Simulation summary

We ran r2SCAN on a Zn atom (bonded to 5 O; 3.16 Å from the defect) at an O vacancy holding two H (charge +2; as one H on metal and a hydroxyl; the missing O was bonded to 2 In and 2 Zn; nearest metals Zn at 1.9 Å, In at 2.0 Å, In at 2.3 Å, Zn at 3.0 Å and Zn at 3.5 Å) in amorphous In-Zn oxide (In:Zn = 1:2) (remark: not checked against measurements; a learned potential made the glass; without the cell's charged background, about 0.2 eV higher per unit of positive charge; with the core hole its sign may differ) and found that its initial-state Zn 1s binding-energy shift (relative to its element's mean in the defect-free film) is 0.06 eV and its initial-state Zn 1s binding-energy shift (relative to the same atom without the defect) is 0.06 eV.